Simulation summary

formula	space group	functional	remark	formation energy [eV/atom]
Ca2TiPbO6	Fm-3m	DFT-r2SCAN	-	-2.5
tetragonal CuAuMnGeSe4	No. 82	DFT-PBEsol	-	-0.2
orthorhombic ordered Sn0.5Si0.5O2	No. 65	DFT-PBEsol	-	-2.2
tetragonal YScHf	No. 107	DFT-HSE06	doubtful: it includes the strain energy of another functional's geometry	0.2
cubic K2BiRuO6	No. 225	TM	-	-1.2
tetragonal CaY2Ru	No. 123	DFT-HSE06	-	-0.3
orthorhombic MgCuO2	No. 67	r²SCAN+rVV10	-	-1.9
hexagonal LiHf4InC2	No. 187	SCAN+rVV10	doubtful: it includes the strain energy of another functional's geometry	-0.6
monoclinic AgRhCu3	No. 10	DFT-PBEsol	-	0.2
rhombohedral Ba4MgSe5	No. 166	DFT-HSE06	-	-2.0
Zn3CdSSe3	R3m	DFT-PBEsol	-	-0.4
hexagonal CaScS2	No. 194	DFT-PBEsol	-	-2.1
Ag2Cu5Al	I4/mmm	DFT-PBEsol	-	0.0
HfTe	Pnma	DFT-PBEsol	-	-0.7
trigonal HfTiInN	No. 164	DFT-r2SCAN	-	-1.2
Ti2MoSn	Ama2	MACE-MPA-0 (machine-learned potential)	-	-0.3
Be4TeO7	F-43m	DFT (LDA)	-	-2.5
tetragonal ScAu5Si	No. 123	rev-vdW-DF2	doubtful: it includes the strain energy of another functional's geometry	-0.3
RuAl5	P2/m	PET-OMat-S (machine-learned potential)	-	-0.2
ScPdAgZn	F-43m	DFT-r2SCAN	-	-0.5
hexagonal TiTaAlC	No. 187	PET-OMAD-S (machine-learned potential)	-	-0.7
Ga4BAs5	I-4m2	DFT-HSE06	-	-0.3
orthorhombic ordered Cd0.5Hg0.25Zn0.25Te	No. 25	DFT-r2SCAN	-	-0.5
NbMo2Al9	Fmmm	DFT-PBEsol	-	-0.3